Computed values

Crystal & Space group & Method & Remark & Result & measured \\
\hline
Na3Al2(PO4)2F3 & Cmc21 & r²SCAN & - & electron band mass 0.54 m0 & - \\
MoO$_{5}$P & Pnma & r²SCAN+U & - & modulus of rigidity (G) 40.9 GPa; elastic modulus 101 GPa; Poisson's ratio ν 0.23; density ρ 3.83 g cm⁻³; B 49.8 GPa; universal anisotropy index A^U 2.3 & MoO5P (P4/n): density 4.19 g/cm³ (single crystal, X-ray density, X-ray diffraction) \\
C$_{2}$H$_{5}$N$_{3}$S$_{2}$ & P2$_{1}$ & r²SCAN + spin-orbit coupling & - & energy separation of the spin-split valence bands 0.00 meV; magnitude of the conduction-band spin splitting 1 meV & - \\
Y4AuGaO & Cmcm & r²SCAN & - & shortest Y–O bond length 2.33 Å; shortest Y–Au bond length 2.75 Å; shortest Y–Ga bond length 2.88 Å & - \\
MoZr$_{5}$ & P4/mmm & r²SCAN & - & average Bader volume per Zr atom 21.4 Å3; average Bader volume per Mo atom 23.6 Å3 & - \\
PaNaF$_{5}$ & C2/c & HSE06 & - & maximum absolute local magnetic moment on Pa (atomic-sphere integration) 0.77 μB & - \\
Pt$_{12}$RhCo$_{3}$ & P4/mmm & r²SCAN & - & calculated band gap 0.00 eV & - \\
PbNa$_{4}$ & I4/m & r²SCAN & - & density of states at the Fermi level with spin-orbit coupling 0.25 per eV per atom & - \\
La2Ir4BiSb3 & P-4m2 & r²SCAN & - & Fermi-level DOS projected onto La 5d orbitals (per eV per La atom) 0.67; Fermi-level DOS projected onto La 4f orbitals (per eV per La atom) 0.12; Fermi-level DOS projected onto Ir 5d orbitals (per eV per Ir atom) 0.53; Fermi-level DOS projected onto Bi 6s orbitals (per eV per Bi atom) 0.064; Fermi-level DOS projected onto Bi 6p orbitals (per eV per Bi atom) 0.20; Fermi-level DOS projected onto Sb 5s orbitals (per eV per Sb atom) 0.037 & - \\
Bi$_{3}$Pd$_{2}$Ca & Pmc2$_{1}$ & r²SCAN+rVV10 & - & Fermi-level DOS projected onto Ca 3d orbitals (per eV per Ca atom) 0.26; Fermi-level DOS projected onto Pd 4d orbitals (per eV per Pd atom) 0.17; Fermi-level DOS projected onto Bi 6s orbitals (per eV per Bi atom) 0.035; Fermi-level DOS projected onto Bi 6p orbitals (per eV per Bi atom) 0.43 & - \\
RuBi$_{2}$Ba$_{3}$O$_{9}$ & P-1 & r²SCAN & - & E$_{f}$ -2.03 eV atom⁻¹ & - \\
GaMg & Cmcm & r²SCAN & - & plasma frequency 6.66 eV; root-mean-square Fermi velocity 10.7 ×10⁵ m/s; electrical resistivity times electron MFP 12.6 ×10⁻¹⁶ Ω m²; minimum plasma frequency 4.86 eV; maximum plasma frequency 7.86 eV; ρλ product along the best axis 9.74 ×10⁻¹⁶ Ω m² & - \\
MgBiCsTe$_{3}$ & P2$_{1}$/m & r²SCAN+rVV10 & - & b-axis hole effective mass 0.32 m0; valence-band hole effective mass at an angle of 3° to a 1.1 m0; m* of holes at 3° from the normal to (001) 18 m0 & - \\
GaRuMg & Cmcm & r²SCAN & - & elastic tensor component C$_{11}$ 249 GPa; elastic tensor component C$_{12}$ 36.9 GPa; elastic tensor component C$_{13}$ 29.6 GPa; elastic tensor component C$_{22}$ 68.0 GPa; elastic tensor component C$_{23}$ 51.2 GPa; elastic tensor component C$_{33}$ 228 GPa & - \\
TcSnBr$_{6}$ & C2/m & r²SCAN+rVV10 & - & hull distance 34 meV per atom; energy of cohesion 3.01 eV atom⁻¹; density ρ 4.76 g cm⁻³; formation energy E$_{f}$ calculated with spin–orbit coupling (SOC) -0.626 eV atom⁻¹ & - \\
Y$_{6}$P$_{5}$Se & C2/m & r²SCAN & metallic, and in good metals electrons carry most of the heat & Pugh ratio (K/G) 1.40; speed of sound (longitudinal) 6.18 km s⁻¹; transverse elastic wave velocity v$_{t}$ 3.73 km s⁻¹; v$_{m}$ 4.13 km s⁻¹; θ$_{D}$ 432 K; theoretical minimum κ$_{L}$ 0.94 W/mK & - \\